We ran rev-vdW-DF2 on the band of the bend of OH bonded to Si (mixed with the motion of the slab's own bonds; Si-O stretch of OH bonded to Si; the lower in wavenumber of 2 such; one mode per cell) at the reacting site after the step Mg-O-H* + HfCl4 → Mg-O-HfCl3* + HCl (earlier: MgCp2 binds at O-H and loses Cp as CpH, then H2O replaces the grafted group's Cp with OH, releasing CpH) on α-cristobalite SiO₂(101) surface with 4.9 single silanol groups per nm² (cell covering 1.6 square nanometres) (remark: not checked against measurements; the product may have lower forms; less sure, as it couples to atoms that were held) and found that its IR intensity per cell with the field normal to the surface is 4.2 km/mol.